Calculated properties

crystal  symmetry  case  functional  remark  result
BaSrRu2O6  P4/mmm  -4.5% biaxial strain in the (001) plane, other dimensions held  LDA  -  electronic density of states near the Fermi level (within about 0.2 eV) 0.855 states/eV per atom
HfTiO$_{4}$  P2$_{1}$/m  -  GGA-PBE  without LO-TO splitting  highest optical phonon frequency at Γ 841 cm-1
Mg6CdZnO8  C2/m  +2.25% uniaxial strain along [100]  GGA-PBE  -  cell parameter a 20.66 Å; length of lattice vector b 3.040 Å; lattice parameter c 5.292 Å; ρ 4.537 g/cm^3; mean nearest-neighbour distance 2.139 Å; minimum first-shell coordination distance d$_{min}$ of Zn 2.194 Å
rutile FeF$_{2}$  -  -  GGA-PBEsol  -  calculated smallest direct gap 0.200 eV